Calculated properties

compound; space group; theory; CIELAB a* − b*
HgBiAs; P3m1; r2SCAN+rVV10; 0.5